Ir2Ni intermetallic (#164) was studied in DFT-r2SCAN, where its reflectivity R(λ = 589 nm) equals 75.28 %, its index of refraction n for 589 nm light equals 2.494, its extinction coefficient at 589 nm equals 5.306, its index of refraction n for 193 nm light equals 1.010 and its extinction coefficient at 193 nm equals 1.813.

Cs2GeClBr3 (#71) was studied in DFT-HSE06 (remark: doubtful), where its reflectivity R(λ = 589 nm) equals 16.73 % and its extinction coefficient at 589 nm equals 0.009.

Within AM05, AuSbSn (R-3m) is found to have a reflectivity R(λ = 589 nm) of 74.00 %, an index of refraction n for 589 nm light of 2.024, an extinction coefficient at 589 nm of 4.690, an index of refraction n for 193 nm light of 0.756 and an extinction coefficient at 193 nm of 2.006.

Within SCAN, lead mercury telluride (Pb3HgTe4) (#123) is found to have a reflectivity R(λ = 589 nm) of 63.04 %, an index of refraction n for 589 nm light of 4.526, an extinction coefficient at 589 nm of 4.295, an index of refraction n for 193 nm light of 1.331 and an extinction coefficient at 193 nm of 1.200.

discandium carbide (#164) (P = 8 GPa) was studied in DFT-r2SCAN, where its reflectivity R(λ = 589 nm) equals 35.23 %, its index of refraction n for 589 nm light equals 2.983, its extinction coefficient at 589 nm equals 1.599, its index of refraction n for 193 nm light equals 1.838 and its extinction coefficient at 193 nm equals 1.474.

Within DFT (LDA), niobium lead gallium carbide (Nb4PbGaC2) (#187) is found to have a reflectivity R(λ = 589 nm) of 49.82 %, an index of refraction n for 589 nm light of 3.535, an extinction coefficient at 589 nm of 2.759, an index of refraction n for 193 nm light of 1.821 and an extinction coefficient at 193 nm of 2.602.

Within TM, indium metal (#139) is found to have a reflectivity R(λ = 589 nm) of 91.56 %, an index of refraction n for 589 nm light of 0.917, an extinction coefficient at 589 nm of 6.311, an index of refraction n for 193 nm light of 0.085 and an extinction coefficient at 193 nm of 1.808. In the lab, it shows a refractive index of 1.39 (at 700 nm).

Within DFT-r2SCAN, PtLaPO (#129) is found to have a reflectivity R(λ = 589 nm) of 20.64 %, an index of refraction n for 589 nm light of 2.645, an extinction coefficient at 589 nm of 0.215, an index of refraction n for 193 nm light of 2.089 and an extinction coefficient at 193 nm of 1.343.

Mo2Ni7 intermetallic (#12) was studied in MGGAC, where its reflectivity R(λ = 589 nm) equals 69.34 %, its index of refraction n for 589 nm light equals 3.322, its extinction coefficient at 589 nm equals 4.966, its index of refraction n for 193 nm light equals 0.889 and its extinction coefficient at 193 nm equals 1.975.

Ta6Hf2SiGe3 (#5) was studied in r2SCAN+rVV10, where its reflectivity R(λ = 589 nm) equals 49.73 %, its index of refraction n for 589 nm light equals 3.682, its extinction coefficient at 589 nm equals 2.717, its index of refraction n for 193 nm light equals 2.568 and its extinction coefficient at 193 nm equals 2.079.

Pb2FeTaO6 (P4/mmm) (-3.6% biaxial strain in the (110) plane) was studied in OFR2 (remark: not the ground state; doubtful), where its reflectivity R(λ = 589 nm) equals 22.98 %, its index of refraction n for 589 nm light equals 2.813, its extinction coefficient at 589 nm equals 0.262, its index of refraction n for 193 nm light equals 1.991 and its extinction coefficient at 193 nm equals 1.829.

titanium aluminum oxide (TiAlO3) (#62) was studied in DFT-PBEsol, where its reflectivity R(λ = 589 nm) equals 12.06 %, its index of refraction n for 589 nm light equals 2.039, its extinction coefficient at 589 nm equals 0.197, its index of refraction n for 193 nm light equals 2.426 and its extinction coefficient at 193 nm equals 1.323.

tungsten manganese germanide (WMn2Ge) (#123) was studied in WC, where its reflectivity R(λ = 589 nm) equals 59.45 %, its index of refraction n for 589 nm light equals 3.752, its extinction coefficient at 589 nm equals 3.799, its index of refraction n for 193 nm light equals 1.567 and its extinction coefficient at 193 nm equals 2.631.

Within rev-vdW-DF2, hafnium zirconium niobium selenide (HfZrNbSe6) (#146) is found to have a reflectivity R(λ = 589 nm) of 32.28 %, an index of refraction n for 589 nm light of 2.139, an extinction coefficient at 589 nm of 1.668, an index of refraction n for 193 nm light of 1.756 and an extinction coefficient at 193 nm of 2.041.

CsCd4Bi3 intermetallic (#123) was studied in PBEsol+D3(BJ) (remark: doubtful: it relaxed to a cell whose proportions differ from the given one's by over 8%), where its reflectivity R(λ = 589 nm) equals 53.80 %, its index of refraction n for 589 nm light equals 3.905, its extinction coefficient at 589 nm equals 3.123, its index of refraction n for 193 nm light equals 0.583 and its extinction coefficient at 193 nm equals 1.756.

FePd2Pt5 intermetallic (#139) (P = 1.5 GPa) was studied in DFT-r2SCAN, where its reflectivity R(λ = 589 nm) equals 72.89 %, its index of refraction n for 589 nm light equals 2.611, its extinction coefficient at 589 nm equals 5.049, its index of refraction n for 193 nm light equals 1.207 and its extinction coefficient at 193 nm equals 1.563.

Within DFT (LDA), lutetium scandium antimonide (Lu3ScSb4) (#221) (uniaxial [111] strain of +3%) is found to have a reflectivity R(λ = 589 nm) of 44.32 %, an index of refraction n for 589 nm light of 3.599, an extinction coefficient at 589 nm of 2.169, an index of refraction n for 193 nm light of 1.535 and an extinction coefficient at 193 nm of 2.061.

Within mBEEF, zirconium ruthenium carbide (Zr2Ru6C) (#225) is found to have a reflectivity R(λ = 589 nm) of 47.94 %, an index of refraction n for 589 nm light of 3.997, an extinction coefficient at 589 nm of 2.397, an index of refraction n for 193 nm light of 1.546 and an extinction coefficient at 193 nm of 2.780.

strontium thallium phosphide (SrTl2P2) (#194) was studied in TM, where its reflectivity R(λ = 589 nm) equals 45.34 %, its index of refraction n for 589 nm light equals 4.243, its extinction coefficient at 589 nm equals 1.887, its index of refraction n for 193 nm light equals 0.872 and its extinction coefficient at 193 nm equals 2.082.

Within DFT-PBEsol, La2Cu2Au3 intermetallic (#12) (P = 3 GPa) is found to have a reflectivity R(λ = 589 nm) of 54.65 %, an index of refraction n for 589 nm light of 2.586, an extinction coefficient at 589 nm of 3.155, an index of refraction n for 193 nm light of 1.397 and an extinction coefficient at 193 nm of 2.002.

Within revTPSS, NbHf3C2Si2 (#156) is found to have a reflectivity R(λ = 589 nm) of 48.75 %, an index of refraction n for 589 nm light of 3.407, an extinction coefficient at 589 nm of 2.677, an index of refraction n for 193 nm light of 2.067 and an extinction coefficient at 193 nm of 2.314.

TiNi4Al5 intermetallic (#123) (+2% biaxial (001) strain at constant perpendicular cell length) was studied in TM, where its reflectivity R(λ = 589 nm) equals 47.63 %, its index of refraction n for 589 nm light equals 2.572, its extinction coefficient at 589 nm equals 2.624, its index of refraction n for 193 nm light equals 1.595 and its extinction coefficient at 193 nm equals 2.352.

Within TM, Ti3Fe4Ga (P4/mmm) (+3% biaxial strain in the (001) plane) is found to have a reflectivity R(λ = 589 nm) of 58.46 %, an index of refraction n for 589 nm light of 4.797, an extinction coefficient at 589 nm of 3.547, an index of refraction n for 193 nm light of 1.208 and an extinction coefficient at 193 nm of 2.198.

ditantalum pentoxide (#12) (P = 12 GPa) was studied in DFT-r2SCAN (remark: doubtful: two programs disagree under PBEsol), where its reflectivity R(λ = 589 nm) equals 15.96 % and its extinction coefficient at 193 nm equals 1.123.

Cd3Pb3S2Te4 (#99) was studied in DFT-PBEsol, where its reflectivity R(λ = 589 nm) equals 57.51 %, its index of refraction n for 589 nm light equals 4.485, its extinction coefficient at 589 nm equals 3.484, its index of refraction n for 193 nm light equals 1.302 and its extinction coefficient at 193 nm equals 1.752.

Within DFT-r2SCAN, strontium monoxide (#194) (under biaxial strain of -2% in the (11-20) plane) is found to have a reflectivity R(λ = 589 nm) of 10.84 %, an index of refraction n for 589 nm light of 1.982, an extinction coefficient at 589 nm of 0.000, an index of refraction n for 193 nm light of 1.916 and an extinction coefficient at 193 nm of 1.137. Experimentally, unstrained SrO (rock-salt, Fm-3m) has a refractive index of 1.87 (at 589 nm).

Within TM, barium strontium cobalt phosphide (BaSrCo4P8) (#123) is found to have a reflectivity R(λ = 589 nm) of 45.54 %, an index of refraction n for 589 nm light of 2.980, an extinction coefficient at 589 nm of 2.459, an index of refraction n for 193 nm light of 2.140 and an extinction coefficient at 193 nm of 1.778.

Within WC, TaRu (P4/mmm) is found to have a reflectivity R(λ = 589 nm) of 52.57 %, an index of refraction n for 589 nm light of 4.329, an extinction coefficient at 589 nm of 2.847, an index of refraction n for 193 nm light of 1.231 and an extinction coefficient at 193 nm of 3.147.

Within SCAN, titanium germanide (Ti3Ge) (#223) is found to have a reflectivity R(λ = 589 nm) of 58.29 %, an index of refraction n for 589 nm light of 2.335, an extinction coefficient at 589 nm of 3.357, an index of refraction n for 193 nm light of 2.023 and an extinction coefficient at 193 nm of 2.527.

chalcopyrite copper aluminium disulphide (under biaxial strain of +2% in the (110) plane) was studied in HSE06+BSE, where its reflectivity R(λ = 589 nm) equals 19.47 % and its index of refraction n for 589 nm light equals 2.579. Experimentally, unstrained CuAlS2 (chalcopyrite, I-42d) has a refractive index of 2.4.

AuZn5 intermetallic (#216) was studied in DFT-r2SCAN, where its reflectivity R(λ = 589 nm) equals 75.84 %, its index of refraction n for 589 nm light equals 3.404 and its extinction coefficient at 193 nm equals 1.906.

Within mTASK, titanium sulfide (TiS5) (#63) is found to have a reflectivity R(λ = 589 nm) of 37.60 %, an index of refraction n for 589 nm light of 2.873, an extinction coefficient at 589 nm of 1.849, an index of refraction n for 193 nm light of 1.466 and an extinction coefficient at 193 nm of 1.699.